Computed values

In2Al5P4Sb3 (Cm), neutral P vacancy (site 2 of 4), 70-atom cell, from the pure elements | r2SCAN+rVV10 | formation energy E_f: 3.7 eV